LiNbO3-type LiO3Ta, -4.5% equibiaxial strain in (0001) by PBEsol -> unit-cell parameter a 4.913 Å, cell length c 14.19 Å, mass density 7.922 g/cm^3, average nearest-neighbour interatomic distance 1.910 Å, distance from lithium to the closest atom in its first coordination shell 1.937 Å, largest Li–ligand distance in the first coordination shell 2.193 Å [measured: unstrained LiO3Ta (R3c): density = 7.454 g/cm³; unstrained LiO3Ta (rhombohedral, R3c): a = 5.159, c = 13.76 Å]
AsIn6P4Sb [C2, #5], sheared by +5.4% between the [100] and [010] axes by GFN1-xTB (tight binding) -> strain energy per atom 5.974 meV atom⁻¹, σ_shear 1.306 GPa
Ti2W2AlC3 [P3m1], +2% uniaxial strain along [0001] by r2SCAN -> cell volume per atom 12.1 Å³/atom
N3TaW2 [R32, #155], +2% equibiaxial strain in (0001) by PBEsol -> density of states within about 0.2 eV of the Fermi energy 0.467 states/eV per atom, strain energy per atom 17.37 meV atom⁻¹, mean in-plane stress σ∥ (positive = tensile) 13.07 GPa
Al2GaSb3 [Imm2, #44] by AM05 -> direction-averaged hole mass mh (harmonic mean) 0.124 mₑ
delafossite AgAlO2 [R-3m, #166] by PBEsol+U+D3 (remark: doubtful) -> direction-averaged hole mass mh (harmonic mean) 0.985 mₑ
α-Br3CsPb by HSE06 -> calculated Eg (direct) 2.493 eV
AsGa3PSb [P3m1, #156] by LDA -> ΔEf -0.25 eV atom⁻¹
GeHfP4Sn2 [Cm, #8] by PBE -> calculated VBM–CBM gap 0.45 eV
Cd5Sn [R32, #155], +1% equibiaxial strain in (0001) by PBE (remark: doubtful) -> strain energy per atom 1.432 meV atom⁻¹
HgO [P3221, #154], +1.5% biaxial (0001) strain at constant perpendicular cell length by MACE-MPA-0+D3(BJ) (machine-learned potential) (remark: without LO-TO splitting) -> highest-frequency Γ mode without LO–TO splitting 559 cm^-1
CdS2Zn [R3m, #160], under uniaxial strain of -2.4% in the [0001] direction, other dimensions fixed by r2SCAN -> average nearest-neighbour interatomic distance 2.365 Å, distance from zinc to the closest atom in its first coordination shell 2.298 Å, largest Zn–ligand distance in the first coordination shell 2.381 Å
AlGa3Sb4 [P-4m2, #115] by r2SCAN -> ΔEf -0.24 eV atom⁻¹
CN2Nb2W [P3m1, #156] by SevenNet-0 (machine-learned potential) -> min. optical phonon freq. at Γ (imag. as negative) 87.23 cm^-1
MoS2Te2Ti [P-6m2, #187] by r2SCAN+rVV10 -> density of states within about 0.2 eV of the Fermi energy 0.616 states/eV per atom, DOS spin polarization near EF 40.31 %, maximum local spin moment 0.222 μB
O6PtSr2V [P4/mmm, #123] by PET-OMat-S (machine-learned potential) (remark: without LO-TO splitting) -> highest-frequency Γ mode without LO–TO splitting 759 cm^-1